{"formula": "reaction RuCp2* → Ru(Cp)* + (Cp)* on Ru(0001) precovered with 5.0 O per nm²", "case": "1.59 nm² cell", "xc": "harmonic transition-state theory on RPBE//rev-vdW-DF2", "remark": "DFT didn't follow the whole path; may be too fast, as any rise to the separated fragments isn't counted; the reactant is unbound in this method, so this means little", "log10(kf/s⁻¹) at 200 °C": -6.2, "log10(kf/s⁻¹) at 300 °C": -3.0, "log10(kf/s⁻¹) at 400 °C": -0.8}
{"formula": "interfacial S in the Rh(111)/Si3N4(0001) coincidence interface (beta polymorph of Si3N4)", "case": "one solute atom per 1.56 nm², matched at 25:3 surface cells, rotated by 30°, Si3N4 strained by 2% and 2%", "xc": "r2SCAN", "remark": "not checked against measurements; an idealized interface, with no sites tried inside the Si3N4", "E_seg,min (from a bulk Rh substitutional site, negative if bound) [eV]": -2.07}
{"formula": "O interstitial in 4:2:3 (In:Ga:Zn) amorphous In-Ga-Zn oxide", "case": "at a site where it rests at charge 0 as a peroxide ion, with O bonded to In at 2.12 Å, In at 2.20 Å, In at 2.55 Å, and O bonded to Zn at 1.94 Å, In at 2.18 Å, Ga at 2.23 Å, Fermi level at the conduction band minimum, against ½O2", "xc": "HISS", "remark": "a learned potential made the glass; not checked against measurements, and a related check on crystals missed; one site in one model; includes a lasting rearrangement of the glass", "formation energy of the defect in the -2 charge state [eV]": -1.72}
{"formula": "CaSi2", "sg": "R-3m", "case": "randomly placed Ca atoms on Si sites, 6.1 per 100 lattice sites, or 9% of the Si sites", "xc": "PBEsol", "remark": "the lattice partly rebuilt itself on relaxing; a cell changed shape, which a film might not allow", "d_min(Ca–Ca) [Å]": 2.95, "shortest Ca–Si distance [Å]": 2.67, "d_min(Si–Si) [Å]": 2.31}
{"formula": "reaction Mo(CH2CHCH2)Cp(CO)2* → Mo(CH2CHCH2)Cp(CO)* + CO* on Mo(110) precovered with 4.6 H per nm²", "case": "1.75 nm² cell", "xc": "harmonic transition-state theory on RPBE//rev-vdW-DF2", "remark": "a bond is so stretched that an adsorbate may be little more than its pieces; an adsorbed state may be short-lived; may be too fast, as any rise to the separated fragments isn't counted", "log10(kf/s⁻¹) at 200 °C": 8.9, "log10(kf/s⁻¹) at 300 °C": 9.5, "log10(kf/s⁻¹) at 400 °C": 9.9}
{"formula": "the reaction CNH* → CN* + H* on C49-TiSi2(021)", "xc": "non-spin-polarized r2SCAN+rVV10//rev-vdW-DF2", "remark": "the same calculation in rev-vdW-DF2 missed its lab check; these minima needn't be the lowest", "forward Eb with the local minimum just ahead of the TS on the path as initial state [eV]": 0.064, "transition-state energy relative to the local minimum just after it on the reaction path [eV]": 0.711}
{"formula": "free-standing (011) slab of polar orthorhombic (Pca21) Hf0.5Zr0.5O2 with 8 cation layers", "case": "polar axis c, Hf and Zr in alternate planes, at -3% biaxial strain, bare, faces named by its polarization as cut", "xc": "r2SCAN+rVV10", "remark": "not checked against measurements; the film left that phase as it relaxed, and what it became depends on the search", "mean cation Bader charge QB in cation layer 1 from the positively polarised surface [e]": 2.61, "mean cation Bader charge QB in cation layer 2 from the positively polarised surface [e]": 2.64, "mean cation Bader charge QB in cation layer 3 from the positively polarised surface [e]": 2.65, "mean cation Bader charge QB in cation layer 4 from the positively polarised surface [e]": 2.66, "mean cation Bader charge QB in cation layer 5 from the positively polarised surface [e]": 2.65, "mean cation Bader charge QB in cation layer 6 from the positively polarised surface [e]": 2.65}
{"formula": "clean RuAl(110) surface", "case": "O atom (bonded to C; one of 3 alike) of intact adsorbed Mo(CO)6, coverage 1.00 per nm²", "xc": "PBEsol ΔSCF on r2SCAN+rVV10 geometries", "remark": "not checked against measurements; at best metastable, as a reacted form is lower; a charge-transfer final state, so the main line may lie higher", "shift in oxygen 1s binding energy, referred to the vacuum level by adding the adsorbate-free surface's work function, from that of oxygen bonded to carbon in molybdenum hexacarbonyl vapor [eV]": -2.45}
{"formula": "acid dissociation [Co(OH)2(H2O)4]⁺ ⇌ [Co(OH)3(H2O)3] + H⁺ in water", "xc": "r2SCAN-D4/SMD//B3LYP-D4 with 12 explicit outer waters", "remark": "the same calculation in ωB97M-V/SMD missed its lab check; the method's mean absolute error on like measurements is 2.6 log units", "negative base-10 logarithm of the acid dissociation constant at 25 °C": 4.0}
{"formula": "water-induced Si–N bond scission in aqueous Si(NH2)3-NHSi(CH3)3 (a molecular model of SiCN)", "case": "3 further explicit waters, in pure water, associative path", "xc": "ωB97M-V/SMD//B3LYP-D4", "remark": "this method missed its lab check; ωB97M-V's Si-N barriers are far below those from measured etch rates", "Δ‡G at 25 °C (greatest increase from the reactants or any preceding local minimum) [kJ mol⁻¹]": 78.3, "log10 k (Eyring, per bond, k in s⁻¹, 25 °C, pure water)": -0.9}
{"formula": "amorphous InGaZnO_x (In/Ga/Zn molar ratio 1/2/1)", "case": "O atom (bonded to 2 Ga and 1 Zn; 3.17 Å from the defect) at interstitial H (charge -1; as H on metal; nearest metals Zn at 1.6 Å, Ga at 1.8 Å, In at 3.1 Å, Ga at 3.2 Å and Ga at 3.2 Å)", "xc": "HSE06 on r2SCAN geometries", "remark": "such values missed their lab check; a learned potential made the glass; usually not the lowest form at this charge", "¹⁷O quadrupolar coupling constant C_Q [MHz]": 4.02}
{"formula": "zinc-blende SiGe", "sg": "F-43m", "case": "vacancy of Ge, an ordered alloy, charge -3, spin 1/2, about C2v symmetry, nucleus: Ge with 4 Si at 2.40 to 2.47 Å, 2.47 Å from the atom with the most spin, mean of 4 alike", "xc": "HSE06", "remark": "a lower, rearranged state exists; the state is in doubt; the isotropic part lacks core polarization", "germanium-73 hyperfine tensor eigenvalue closest to zero [MHz]": -1.75, "⁷³Ge principal hyperfine coupling constant of intermediate magnitude [MHz]": -2.13, "largest-magnitude principal value of the ⁷³Ge hyperfine tensor [MHz]": -2.98}
{"formula": "a (100) superlattice of rutile TiO2 and GeO2", "case": "7 and 1 cation planes in turn, stress-free, space group P2/m, the ideal rutile cell's axes", "xc": "r2SCAN+rVV10", "remark": "not checked against measurements", "a [Å]": 4.569, "length of lattice vector b [Å]": 4.562, "unit-cell edge length c [Å]": 2.939, "V/f.u. [Å^3]": 30.63, "max(abs(α − 90°), abs(β − 90°), abs(γ − 90°)) [°]": 0.1}
{"formula": "amorphous In-Ga-Zn oxide (In:Ga:Zn = 1:3:6)", "case": "H atom (neighbours Ga at 1.73 Å (which has 3 O), Zn at 1.73 Å (4 O); nearest O at 2.61 and 2.62 Å) at an O vacancy holding one H (charge 0; as H on metal; the missing O was bonded to 2 Ga and 1 Zn; nearest metals Ga at 1.8 Å, Zn at 2.0 Å, Ga at 2.4 Å, Zn at 2.5 Å and Zn at 3.1 Å)", "xc": "HSE06 on r2SCAN geometries", "remark": "a learned potential made the glass; it may ionize in a larger cell; this form is never the stable one in HSE06", "l = 0 component of the spin population in the atom's PAW augmentation sphere [electrons]": 0.040}
{"formula": "a-InZnO (In:Zn = 1:3)", "case": "O atom (bonded to 3 In and 1 Zn; 3.05 Å from the defect) at an O vacancy holding two H (charge +2; as one H on metal and a hydroxyl; the missing O was bonded to 1 In and 3 Zn; nearest metals Zn at 2.0 Å, Zn at 2.3 Å, Zn at 2.4 Å, In at 2.4 Å and Zn at 3.2 Å)", "xc": "r2SCAN", "remark": "such values missed their lab check; a learned potential made the glass", "¹⁷O quadrupolar coupling constant C_Q [MHz]": 2.87, "quadrupolar asymmetry parameter ηQ": 0.33}
{"formula": "TiCl adsorbed on the (110) facet of Al3Ti with Al as the terminating layer", "xc": "rev-vdW-DF2", "remark": "this method missed its lab check", "reaction energy of formation from solid titanium, gaseous HCl and gaseous H2 [eV]": -1.54}